First-principles data

formula, symmetry, theory, result
Ru4Ag2CuNi5, Cm, GGA-PBEsol, density 10.66 g/cm³; mean distance to the nearest neighbour 2.508 Å; lattice constant a 5.104 Å; lattice constant b 8.606 Å; lattice constant c 7.046 Å; β of the conventional cell 100.4 °
Ba6SnGeO2, Fm-3m, GGA-PBEsol, density 5.590 g/cm³; mean distance to the nearest neighbour 2.912 Å; lattice constant a 10.76 Å; mean distance from Sn to its 12 nearest neighbours 3.803 Å; mean distance from Ge to its 12 nearest neighbours 3.803 Å
In2PN, Pmc2_1, r²SCAN, density 5.649 g/cm³; mean distance to the nearest neighbour 2.276 Å; mean distance from N to its 4 nearest neighbours 2.208 Å; mean distance from P to its 4 nearest neighbours 2.527 Å
Cu8AgPd5In6Sn4, Pm, r²SCAN, density 8.437 g/cm³; mean distance to the nearest neighbour 2.557 Å; lattice constant a 7.549 Å; lattice constant b 4.372 Å; lattice constant c 14.02 Å; β of the conventional cell 100.5 °
IrPt7Ni2, Cm, GGA-PBEsol, density 19.67 g/cm³; mean distance to the nearest neighbour 2.630 Å; lattice constant a 21.97 Å; lattice constant b 2.729 Å; lattice constant c 4.729 Å; β of the conventional cell 94.09 °
Ta3NbCo4P4, Pm, r²SCAN, density 11.01 g/cm³; mean distance to the nearest neighbour 2.338 Å; lattice constant a 6.088 Å; lattice constant b 3.570 Å; lattice constant c 6.904 Å; β of the conventional cell 90.05 °
Na2SnI2Cl2, Cmmm, GGA-PBEsol, density 3.703 g/cm³; mean distance to the nearest neighbour 2.958 Å; lattice constant a 8.322 Å; lattice constant b 12.65 Å; lattice constant c 4.171 Å; mean distance from I to its 4 nearest neighbours 3.144 Å
In3Bi3Te5Se, Cm, GGA-PBEsol, density 7.243 g/cm³; mean distance to the nearest neighbour 3.102 Å; lattice constant a 7.500 Å; lattice constant b 13.00 Å; lattice constant c 8.329 Å; β of the conventional cell 107.6 °
Al3Ga3N5P, P1, HSE, density 4.454 g/cm³; mean distance to the nearest neighbour 1.944 Å; lattice constant a 5.634 Å; lattice constant b 5.655 Å; lattice constant c 6.189 Å; mean distance from Al to its 3 nearest neighbours 1.902 Å
Pb2AlBiO6, Fm-3m, HSE, density 9.775 g/cm³; mean distance to the nearest neighbour 2.114 Å; lattice constant a 7.975 Å; mean distance from Pb to its 12 nearest neighbours 2.820 Å
NbAg, Pm-3m, r²SCAN, density 9.353 g/cm³; mean distance to the nearest neighbour 2.850 Å; mean distance from Nb to its 8 nearest neighbours 2.850 Å; mean distance from Ag to its 8 nearest neighbours 2.850 Å
MnFeB2, I4_1md, GGA-PBEsol, density 6.902 g/cm³; mean distance to the nearest neighbour 1.962 Å; mean distance from Mn to its 7 nearest neighbours 2.144 Å; mean distance from Fe to its 7 nearest neighbours 2.148 Å
Au6InBi5, R32, r²SCAN, density 12.87 g/cm³; mean distance to the nearest neighbour 2.862 Å; lattice constant a 7.902 Å; lattice constant c 16.75 Å; mean distance from Bi to its 6 nearest neighbours 2.999 Å; mean distance from In to its 6 nearest neighbours 2.898 Å
ZnW2Cu12, C2/m, r²SCAN, density 10.66 g/cm³; mean distance to the nearest neighbour 2.537 Å; lattice constant a 4.525 Å; lattice constant b 7.812 Å; lattice constant c 10.65 Å; β of the conventional cell 98.19 °
K4Pd2Te3Se, Cm, HSE, density 4.233 g/cm³; mean distance to the nearest neighbour 2.939 Å; lattice constant a 12.64 Å; lattice constant b 3.966 Å; lattice constant c 13.01 Å; β of the conventional cell 90.18 °
BeNa2SnSe4, I-42m, GGA-PBEsol, density 3.896 g/cm³; mean distance to the nearest neighbour 2.433 Å; lattice constant a 5.487 Å; lattice constant c 13.86 Å; mean distance from Na to its 4 nearest neighbours 2.825 Å
La3Sc3As2S, Cm, r²SCAN, density 5.234 g/cm³; mean distance to the nearest neighbour 2.792 Å; lattice constant b 3.998 Å; β of the conventional cell 94.58 °; mean distance from Sc to its 2 nearest neighbours 2.694 Å; mean distance from La to its 2 nearest neighbours 3.053 Å
RhNi3Pt, Cm, r²SCAN, density 12.72 g/cm³; mean distance to the nearest neighbour 2.533 Å; lattice constant a 8.133 Å; lattice constant b 3.667 Å; lattice constant c 5.776 Å; β of the conventional cell 134.0 °
RbGa2F7, Cmmm, r²SCAN, density 4.705 g/cm³; mean distance to the nearest neighbour 2.009 Å; lattice constant a 6.119 Å; lattice constant b 10.78 Å; lattice constant c 3.832 Å; mean distance from Ga to its 7 nearest neighbours 1.990 Å
K4In4AsP3, P1, HSE, density 3.644 g/cm³; mean distance to the nearest neighbour 2.851 Å; lattice constant a 5.893 Å; lattice constant b 8.419 Å; lattice constant c 8.859 Å; mean distance from P to its 3 nearest neighbours 2.653 Å
ScHfTi6, Amm2, r²SCAN, density 5.671 g/cm³; mean distance to the nearest neighbour 2.917 Å; lattice constant a 4.722 Å; lattice constant b 6.051 Å; lattice constant c 10.47 Å; mean distance from Ti to its 12 nearest neighbours 2.977 Å
AcLaTl2TeSe3, Pm, HSE, density 6.739 g/cm³; mean distance to the nearest neighbour 3.147 Å; lattice constant a 7.875 Å; lattice constant b 4.553 Å; lattice constant c 8.275 Å; β of the conventional cell 108.9 °
Pt4Ni3Pd3Cu2, I4/mmm, GGA-PBEsol, density 14.63 g/cm³; mean distance to the nearest neighbour 2.605 Å; lattice constant a 3.799 Å; lattice constant c 22.06 Å; mean distance from Pd to its 12 nearest neighbours 2.659 Å; mean distance from Ni to its 12 nearest neighbours 2.658 Å
YCoNi3Sn6, Cm, r²SCAN, density 8.133 g/cm³; mean distance to the nearest neighbour 2.568 Å; lattice constant a 9.359 Å; lattice constant b 9.479 Å; lattice constant c 6.674 Å; β of the conventional cell 134.4 °